First-principles data

1. ATS-type SiO2 at 360 K and 8 bar: PBE-D3(BJ) ΔE vs. quartz 10.2 kJ/mol per T
2. AFI-type AlPO4 at 310 K and 6 bar: PBE-D3(BJ) ΔE vs. quartz 9.24 kJ/mol per T